We ran PBE on zinc-blende AlP in F-43m and found that its compression modulus is 82 GPa. Experimentally, AlP (F-43m) has a bulk modulus of 95 GPa.
We ran r2SCAN on β-MnAu (remark: not the ground state) and found that its compression modulus is 122 GPa.
We ran PBEsol on orthorhombic HgCdSe2 in Pmn21 and found that its compression modulus is 52 GPa.
When α-GeTe in R3m is calculated with RPBE, the compression modulus is 24 GPa. Experiment gives it a bulk modulus of 49.9 GPa.
When rhombohedral AlFeBi2O6 in R3 is calculated with MACE-MPA-0 (machine-learned potential), the compression modulus is 105 GPa.
We ran PET-OMat-S (machine-learned potential) on trigonal GeSi2 in P3m1 and found that its compression modulus is 75 GPa.
We ran MACE-MPA-0+D3(BJ) (machine-learned potential) on rhombohedral SnSi4C5 in R3m and found that its compression modulus is 201 GPa.
When Nb2CN in P4/mmm is calculated with SevenNet-0 (machine-learned potential), the compression modulus is 311 GPa.
We ran MACE-MPA-0 (machine-learned potential) on tetragonal ZrNbGe2O8 in I-4m2 and found that its compression modulus is 186 GPa.
When cubic perovskite CdKF3 is calculated with PET-OMat-S (machine-learned potential), the compression modulus is 56 GPa.
When tetragonal GaNaTe2 in I4/mcm is calculated with PBEsol, the compression modulus is 26 GPa.
We ran PW91 on CsCl-type RuTi and found that its compression modulus is 215 GPa.